crystal & symmetry & method & remark & formation energy [eV/atom] \\
\hline
tetragonal YCrSi (yttrium chromium silicide) & P4/nmm, tetragonal & DFT-HSE06 & not the ground state; doubtful & -0.09 \\
orthorhombic In$_3$Ga$_3$SbAs$_5$ & Pmm2, orthorhombic & r2SCAN+SOC & - & -0.36 \\
monoclinic Ca$_2$Os$_2$Si$_2$C & C2/m, monoclinic & PET-OMat-S (machine-learned potential) & - & -0.50 \\
trigonal Fr$_6$Te$_2$SeS & P3, trigonal & DFT-PBEsol & - & -0.93 \\